First-principles data

Q: What does r²SCAN give for an O atom (bonded to 2 In, 1 Ga and 1 Zn; to 1 In, 1 Ga and 1 Zn without the defect; 3.81 Å from the defect) at an O vacancy holding one H (charge -1; as H on metal; the missing O was bonded to 1 In, 1 Ga and 1 Zn; nearest metals Zn at 2.2 Å, Ga at 2.2 Å, In at 2.5 Å, Ga at 2.8 Å and Zn at 3.1 Å) in amorphous oxide with a metal composition of In:Ga:Zn = 1:4:1 (remark: such values missed their lab check; a learned potential made the glass; it may ionize in a larger cell; metals trap two of the electrons, and in HSE06 such forms are almost never as stable as charge +1)?
A: The ¹⁷O quadrupole coupling constant (C_Q) is -4.21 MHz and the quadrupolar asymmetry is 0.53.

Task: estimate the r²SCAN result for an O atom (bonded to 4 Ga; 3.39 Å from the defect) at an O vacancy (charge 0; the missing O was bonded to 2 In and 1 Ga; nearest metals Ga at 1.6 Å, In at 1.7 Å, In at 2.7 Å, In at 2.9 Å and Ga at 3.4 Å) in amorphous indium gallium oxide with an atomic In:Ga ratio of 1:2 (remark: such values missed their lab check; a learned potential made the glass).
Answer: ¹⁷O quadrupole coupling constant (C_Q) 2.26 MHz and quadrupolar asymmetry 0.79

Q: What does LAK on r2SCAN geometries give for an O atom (of a hydroxyl; neighbours Ga at 1.96 Å (which has 6 O), Zn at 2.07 Å (4 O); H at 0.970 Å; 0.97 Å from the defect) at interstitial H (charge -1; as a hydroxyl; nearest metals Ga at 2.4 Å, Ga at 2.6 Å, Zn at 2.6 Å, Zn at 2.8 Å and Zn at 3.0 Å) in amorphous gallium zinc oxide with an atomic Ga:Zn ratio of 1:2 (remark: such values missed their lab check; a learned potential made the glass; metals trap two of the electrons, and in HSE06 such forms are almost never as stable as charge +1)?
A: The ¹⁷O quadrupole coupling constant (C_Q) is -6.47 MHz and the quadrupolar asymmetry is 0.30.

Task: estimate the HSE06 on r2SCAN geometries result for an O atom (bonded to 4 In at 2.08 to 2.34 Å) in amorphous indium gallium oxide with an atomic In:Ga ratio of 2:1 (melt-quench model no. 5, without defects) (remark: such values missed their lab check; a learned potential made the glass; the sign means little, as η is near 1).
Answer: ¹⁷O quadrupole coupling constant (C_Q) 1.78 MHz

Q: What does r²SCAN give for an O atom (bonded to 1 In and 3 Zn; to 2 In and 2 Zn without the defect; 2.58 Å from the defect) at an O vacancy (charge +2; the missing O was bonded to 2 In and 2 Zn; nearest metals Zn at 2.3 Å, Zn at 2.3 Å, In at 2.7 Å, In at 3.0 Å and Zn at 3.0 Å) in amorphous indium zinc oxide with an atomic In:Zn ratio of 1:2 (remark: such values missed their lab check; a learned potential made the glass)?
A: The ¹⁷O quadrupole coupling constant (C_Q) is 1.85 MHz and the quadrupolar asymmetry is 0.76.

Q: What does HSE06 on r2SCAN geometries give for an O atom (bonded to 1 In and 2 Zn; 3.29 Å from the defect) at interstitial H (charge -1; as a hydroxyl; nearest metals Zn at 2.5 Å, Ga at 2.7 Å, Zn at 2.7 Å, In at 2.9 Å and In at 2.9 Å) in amorphous oxide with a metal composition of In:Ga:Zn = 2:1:3 (remark: such values missed their lab check; a learned potential made the glass; it may ionize in a larger cell; metals trap two of the electrons, and in HSE06 such forms are almost never as stable as charge +1; includes a lasting rearrangement of the glass)?
A: The ¹⁷O quadrupole coupling constant (C_Q) is 3.45 MHz.

Q: What does r²SCAN give for an O atom (of a hydroxyl; neighbours Ga at 1.87 Å (which has 4 O), Ga at 2.03 Å (5 O); H at 0.971 Å; 0.97 Å from the defect) at interstitial H (charge -1; as a hydroxyl; nearest metals Ga at 2.4 Å, Ga at 2.6 Å, Ga at 2.8 Å, Ga at 2.9 Å and Ga at 3.1 Å) in amorphous gallium zinc oxide with an atomic Ga:Zn ratio of 2:1 (remark: such values missed their lab check; a learned potential made the glass; metals trap two of the electrons)?
A: The ¹⁷O quadrupole coupling constant (C_Q) is -6.49 MHz and the quadrupolar asymmetry is 0.84.

Task: estimate the LAK on r2SCAN geometries result for an O atom (bonded to 3 Ga; 3.94 Å from the defect) at interstitial H (charge -1; as H on metal; nearest metals Ga at 1.6 Å, Ga at 2.9 Å, In at 3.4 Å, In at 3.4 Å and Ga at 3.5 Å) in amorphous indium gallium oxide with an atomic In:Ga ratio of 1:5 (remark: such values missed their lab check; a learned potential made the glass; usually not the lowest form at this charge).
Answer: ¹⁷O quadrupole coupling constant (C_Q) 5.10 MHz

Q: What does r²SCAN give for an O atom (bonded to 3 Ga; 3.14 Å from the defect) at interstitial H (charge -1; as a hydroxyl; nearest metals Ga at 2.4 Å, Ga at 2.4 Å, Ga at 2.5 Å, Ga at 3.0 Å and Ga at 3.2 Å) in am-Ga$_{2}$O$_{3}$ (remark: such values missed their lab check; a learned potential made the glass; metals trap two of the electrons)?
A: The ¹⁷O quadrupole coupling constant (C_Q) is 5.13 MHz and the quadrupolar asymmetry is 0.34.

Task: estimate the HSE06 on r2SCAN geometries result for an O atom (bonded to 1 Ga and 2 Zn; 1.85 Å from the defect) at interstitial H (charge +1; as a hydroxyl; nearest metals Ga at 2.4 Å, Ga at 2.4 Å, Zn at 2.5 Å, Zn at 2.6 Å and Zn at 2.9 Å) in amorphous gallium zinc oxide with an atomic Ga:Zn ratio of 1:1 (remark: such values missed their lab check; a learned potential made the glass; the sign means little, as η is near 1).
Answer: ¹⁷O quadrupole coupling constant (C_Q) -4.52 MHz

Q: What does r²SCAN give for an O atom (bonded to 1 In, 1 Ga and 1 Zn; 2.81 Å from the defect) at an O vacancy holding one H (charge +1; as H on metal; the missing O was bonded to 2 In and 2 Zn; nearest metals Zn at 1.9 Å, Zn at 2.0 Å, In at 2.2 Å, In at 2.4 Å and Ga at 3.3 Å) in amorphous oxide with a metal composition of In:Ga:Zn = 5:1:3 (remark: such values missed their lab check; a learned potential made the glass)?
A: The ¹⁷O quadrupole coupling constant (C_Q) is 4.54 MHz and the quadrupolar asymmetry is 0.62.

Task: estimate the HSE06 on r2SCAN geometries result for an O atom (bonded to 2 In, 1 Ga and 1 Zn; 2.75 Å from the defect) at an O vacancy holding one H (charge +1; as H on metal; the missing O was bonded to 1 In, 1 Ga and 1 Zn; nearest metals Ga at 1.7 Å, In at 2.3 Å, Zn at 2.4 Å, In at 3.3 Å and Zn at 3.3 Å) in amorphous oxide with a metal composition of In:Ga:Zn = 2:1:2 (remark: such values missed their lab check; a learned potential made the glass).
Answer: ¹⁷O quadrupole coupling constant (C_Q) 4.70 MHz

Task: estimate the HSE06 on r2SCAN geometries result for an O atom (bonded to 2 In, 1 Ga and 1 Zn; to 1 In, 1 Ga and 1 Zn without the defect; 2.70 Å from the defect) at interstitial H (charge -1; as H on metal; nearest metals Zn at 1.6 Å, Ga at 1.8 Å, Ga at 2.6 Å, Ga at 3.2 Å and In at 3.2 Å) in amorphous oxide with a metal composition of In:Ga:Zn = 1:2:1 (remark: such values missed their lab check; a learned potential made the glass; usually not the lowest form at this charge; includes a lasting rearrangement of the glass).
Answer: ¹⁷O quadrupole coupling constant (C_Q) 6.65 MHz

Task: estimate the r²SCAN result for an O atom (bonded to 2 In, 1 Ga and 1 Zn at 1.85 to 2.26 Å) in amorphous In-Ga-Zn oxide (In:Ga:Zn = 2:3:1) (defect-free, quenched sample 5) (remark: such values missed their lab check; a learned potential made the glass).
Answer: ¹⁷O quadrupole coupling constant (C_Q) 3.51 MHz and quadrupolar asymmetry 0.78

Q: What does LAK on r2SCAN geometries give for an O atom (bonded to 2 Ga and 1 Zn; 3.91 Å from the defect) at interstitial H (charge -1; as H on metal; nearest metals Zn at 1.6 Å, In at 1.9 Å, In at 2.8 Å, Ga at 3.1 Å and In at 3.4 Å) in amorphous oxide with a metal composition of In:Ga:Zn = 3:2:1 (remark: such values missed their lab check; a learned potential made the glass; usually not the lowest form at this charge; includes a lasting rearrangement of the glass; the sign means little, as η is near 1)?
A: The ¹⁷O quadrupole coupling constant (C_Q) is 4.34 MHz.

Q: What does HSE06 on r2SCAN geometries give for an O atom (bonded to 1 Ga and 2 Zn; 2.92 Å from the defect) at an O vacancy holding one H (charge +1; as H on metal; the missing O was bonded to 4 Zn; nearest metals Zn at 1.6 Å, Zn at 2.0 Å, Zn at 2.1 Å, Zn at 2.9 Å and Zn at 3.5 Å) in amorphous gallium zinc oxide with an atomic Ga:Zn ratio of 1:5 (remark: such values missed their lab check; a learned potential made the glass)?
A: The ¹⁷O quadrupole coupling constant (C_Q) is 5.58 MHz.

Task: estimate the HSE06 on r2SCAN geometries result for an O atom (bonded to 2 Ga and 1 Zn; 1.72 Å from the defect) at an O vacancy holding two H (charge +2; as one H on metal and a hydroxyl; the missing O was bonded to 3 Ga; nearest metals Ga at 1.9 Å, Ga at 2.0 Å, Ga at 2.1 Å, Zn at 3.0 Å and Ga at 3.1 Å) in amorphous Ga-Zn oxide (Ga:Zn = 5:1) (remark: such values missed their lab check; a learned potential made the glass).
Answer: ¹⁷O quadrupole coupling constant (C_Q) 4.45 MHz

Task: estimate the r²SCAN result for an O atom (bonded to 2 In and 2 Zn; to 1 In and 2 Zn without the defect; 3.90 Å from the defect) at an O vacancy holding two H (charge +2; as one H on metal and a hydroxyl; the missing O was bonded to 1 In and 3 Zn; nearest metals In at 1.9 Å, Zn at 2.2 Å, Zn at 2.2 Å, Zn at 2.3 Å and In at 3.3 Å) in amorphous indium zinc oxide with an atomic In:Zn ratio of 1:3 (remark: such values missed their lab check; a learned potential made the glass).
Answer: ¹⁷O quadrupole coupling constant (C_Q) -1.93 MHz and quadrupolar asymmetry 0.42

Q: What does LAK on r2SCAN geometries give for an O atom (bonded to 1 In, 1 Ga and 2 Zn; 3.52 Å from the defect) at interstitial H (charge -1; as a hydroxyl; nearest metals Ga at 2.4 Å, Zn at 2.4 Å, In at 2.5 Å, In at 2.8 Å and Ga at 3.3 Å) in amorphous InGaZnO4 (cooled at 3 K/ps) (remark: such values missed their lab check; a learned potential made the glass; it may ionize in a larger cell; metals trap two of the electrons, and in HSE06 such forms are almost never as stable as charge +1; includes a lasting rearrangement of the glass)?
A: The ¹⁷O quadrupole coupling constant (C_Q) is -2.84 MHz.

Task: estimate the r²SCAN result for an O atom (bonded to 2 In, 1 Ga and 1 Zn; 3.93 Å from the defect) at interstitial H (charge -1; as a hydroxyl; nearest metals Zn at 2.6 Å, Ga at 2.7 Å, In at 2.7 Å, In at 2.7 Å and Zn at 3.1 Å) in amorphous In-Ga-Zn oxide (In:Ga:Zn = 2:1:1) (remark: such values missed their lab check; a learned potential made the glass; it may ionize in a larger cell; metals trap two of the electrons, and in HSE06 such forms are almost never as stable as charge +1).
Answer: ¹⁷O quadrupole coupling constant (C_Q) -2.57 MHz and quadrupolar asymmetry 0.58

Task: estimate the r²SCAN result for an O atom (bonded to 1 In and 3 Zn; 3.38 Å from the defect) at interstitial H (charge -1; as H on metal; nearest metals Zn at 1.7 Å, In at 1.9 Å, Zn at 2.2 Å, Zn at 3.3 Å and In at 3.5 Å) in amorphous oxide with a metal composition of In:Ga:Zn = 5:1:6 (remark: such values missed their lab check; a learned potential made the glass; usually not the lowest form at this charge).
Answer: ¹⁷O quadrupole coupling constant (C_Q) 2.72 MHz and quadrupolar asymmetry 0.84

Task: estimate the HSE06 on r2SCAN geometries result for an O atom (bonded to 3 In and 1 Zn; 3.29 Å from the defect) at an O vacancy holding one H (charge +1; as H on metal; the missing O was bonded to 3 In; nearest metals In at 2.1 Å, In at 2.2 Å, In at 2.2 Å, In at 3.0 Å and In at 3.5 Å) in amorphous In-Ga-Zn oxide (In:Ga:Zn = 4:1:1) (remark: such values missed their lab check; a learned potential made the glass).
Answer: ¹⁷O quadrupole coupling constant (C_Q) -3.00 MHz

Task: estimate the r²SCAN result for an O atom (bonded to 3 In and 1 Ga; 2.85 Å from the defect) at an O vacancy holding one H (charge +1; as H on metal; the missing O was bonded to 3 In; nearest metals In at 2.2 Å, In at 2.5 Å, In at 2.6 Å, In at 2.8 Å and Ga at 3.0 Å) in amorphous indium gallium oxide with an atomic In:Ga ratio of 3:1 (remark: such values missed their lab check; a learned potential made the glass).
Answer: ¹⁷O quadrupole coupling constant (C_Q) -1.79 MHz and quadrupolar asymmetry 0.37

Task: estimate the HSE06 on r2SCAN geometries result for an O atom (bonded to 2 In and 1 Ga; 2.95 Å from the defect) at an O vacancy holding two H (charge +2; as one H on metal and a hydroxyl; the missing O was bonded to 3 In and 1 Zn; nearest metals In at 2.1 Å, In at 2.2 Å, Zn at 2.7 Å, In at 2.7 Å and Zn at 2.9 Å) in amorphous oxide with a metal composition of In:Ga:Zn = 3:1:1 (remark: such values missed their lab check; a learned potential made the glass; the sign means little, as η is near 1).
Answer: ¹⁷O quadrupole coupling constant (C_Q) -3.88 MHz

Q: What does HSE06 on r2SCAN geometries give for an O atom (bonded to 1 In, 1 Ga and 1 Zn; to 1 In, 1 Ga and 2 Zn without the defect; 2.60 Å from the defect) at an O vacancy (charge 0; the missing O was bonded to 3 In; nearest metals In at 1.9 Å, In at 1.9 Å, In at 2.3 Å, Zn at 3.5 Å and Zn at 3.5 Å) in amorphous oxide with a metal composition of In:Ga:Zn = 3:1:2 (remark: such values missed their lab check; a learned potential made the glass)?
A: The ¹⁷O quadrupole coupling constant (C_Q) is 5.28 MHz.

Task: estimate the HSE06 on r2SCAN geometries result for an O atom (bonded to 1 In, 1 Ga and 1 Zn at 1.82 to 2.06 Å) (the highest in coupling of 3 such) in amorphous oxide with a metal composition of In:Ga:Zn = 1:3:6 (melt-quench model no. 7, without defects) (remark: such values missed their lab check; a learned potential made the glass).
Answer: ¹⁷O quadrupole coupling constant (C_Q) 5.84 MHz

Task: estimate the r²SCAN result for an O atom (bonded to 3 Ga; 3.14 Å from the defect) at an O vacancy holding two H (charge 0; as two H on metals; the missing O was bonded to 3 Ga; nearest metals Ga at 1.6 Å, Ga at 2.1 Å, Ga at 2.4 Å, In at 3.3 Å and Ga at 3.4 Å) in amorphous indium gallium oxide with an atomic In:Ga ratio of 1:1 (remark: such values missed their lab check; a learned potential made the glass; includes a lasting rearrangement of the glass).
Answer: ¹⁷O quadrupole coupling constant (C_Q) 5.13 MHz and quadrupolar asymmetry 0.69

Task: estimate the HSE06 on r2SCAN geometries result for an O atom (bonded to 3 In; 2.53 Å from the defect) at interstitial H (charge -1; as a hydroxyl; nearest metals In at 2.5 Å, In at 2.6 Å, In at 2.6 Å, In at 2.8 Å and In at 2.9 Å) in amorphous indium zinc oxide with an atomic In:Zn ratio of 5:1 (remark: such values missed their lab check; a learned potential made the glass; it may ionize in a larger cell; metals trap two of the electrons, and in HSE06 such forms are almost never as stable as charge +1).
Answer: ¹⁷O quadrupole coupling constant (C_Q) 4.76 MHz